Simulation summary

Calculations on AsPV2 (Amm2) with WC (remark: doubtful: it includes the strain energy of another functional's geometry) yield an energy of mixing from VP and VAs in the P63/mmc structure of 7.827 meV/atom.

With LAK, we obtain for As5PV6 (P-62m) (remark: doubtful: it includes the strain energy of another functional's geometry) an energy of mixing from VP and VAs in the P63/mmc structure of 4.097 meV/atom.